Computed values

Within DFT-LDA, Ti2Nb2CN3 [I4/mmm] is found to have a volume of 10 Å³/atom.